First-principles data

gallium aluminum nitride (GaAlN₂) (space group R3m, No. 160), (11-20) surface, thickness t = 9.4 Å by PBE → VBM depth below vacuum 5.7 eV
scheelite lanthanum niobate(001) slab, thickness t = 11.5 Å by PBEsol → VBM depth below vacuum 6.9 eV
SnBiSbTe4, neutral Te vacancy (next to 3 Sb and 3 Sn) in a sheet, 28-atom cell by PBEsol → VBM depth below vacuum 4.4 eV
beta-gallium(III) oxide(100) slab (space group C2/m, No. 12), thickness t = 6.1 Å by PBEsol → VBM depth below vacuum 7.1 eV
beta-Zn2V2O7 (space group C2/m), (110) surface, 15.1 Å film by HSE06 → VBM depth below vacuum 8.5 eV
caesium hexafluorobromate (CsBrF₆) (space group R-3, No. 148), (11-20) surface, thickness t = 4.0 Å by PBE+D3 → VBM depth below vacuum 8.1 eV
wurtzite magnesia(10-10) slab, thickness t = 14.3 Å by LDA → VBM depth below vacuum 5.7 eV [lab value: MgO (Fm-3m): ionisation energy = 6.7 eV (MIES)]
platinum(IV) sulfide (PtS₂) (space group P-3m1, No. 164), 2D sheet, 5L by rev-vdW-DF2 → VBM depth below vacuum 5.3 eV